When ZnS0.5Te0.5 (alloy) is measured, the band gap is 2.36 eV. vdW-DF-cx gives Zn2STe [P3m1] (remark: doubtful: the gap is so narrow that the bands may be crossed or inverted) a computed band gap of 0.14 eV.